Computed values

HSE06+D3(BJ) gives interstitial hydrogen near the interface between amorphous Al2O3 and monolayer MoS2 (0.1 Å into monolayer MoS2 from interface 2, bonded to 1 O in charge state +1 and to 1 Al in charge state -1) (remark: one site in one model) a net spin moment (charge state 0) of 1 μB, a length of the H atom's shortest bond, to S (charge state 0) of 1.409 Å, an intrinsic atomic orbital (IAO) charge of the H atom (charge state 0) of 0.16 e and a largest Hirshfeld spin of one atom, on Mo (charge state 0) of 0.67 μB.

PBEsol on r2SCAN geometries predicts that In at an interstitial site in TiSi [Pnma, no. 62] (remark: not checked against measurements; it pushes an atom of Si off its site) has a solution energy (against bulk In) of 5.69 eV.

TASK gives missing O atom with 2 H atoms added, near the boundary of amorphous HfO2 on amorphous InGaZnO4 (at a depth of 2.0 Å in amorphous InGaZnO4 from interface 2) (remark: one site in one model; a metastable level in HSE06; the glass itself may hold the carrier; the passivant doesn't stay bonded at the defect; the same calculation in HSE06 missed its lab check) a transition level above valence band of amorphous InGaZnO4 (+4/+3) of 2.36 eV.

LAK on r2SCAN geometries gives an In atom (with a share of the trapped electrons; neighbours O at 2.12, 2.18, 2.26 and 2.45 Å; nearest metal Ga at 3.10 Å; 1.76 Å from the defect) at an O vacancy (charge 0; the missing O was bonded to 2 In and 1 Ga; nearest metals In at 1.5 Å, In at 1.8 Å, Ga at 2.2 Å, In at 3.6 Å and Ga at 3.7 Å) in amorphous oxide with a metal composition of In:Ga:Zn = 3:2:1 (remark: such values missed their lab check, which had only other elements; a learned potential made the glass; the structure isn't a minimum in HSE06) a quadrupole coupling C_Q of ¹¹⁵In of 229 MHz and a field-gradient asymmetry η of 0.43.